DFT results

Task: estimate the B3LYP-D4/C-PCM result for the second transition state in the aqueous cleavage of the Si-O bond of Si(OH)3-OGe(OH)3 (a cluster model of SiGe's oxide) by H2F3⁻ (3 further explicit waters, etchant at 1 mol/L, associative path; at this point: H transfer).
Answer: Si(central)–O(leaving) bond length 1.837 angstrom and magnitude of the imaginary vibrational frequency 594 1/cm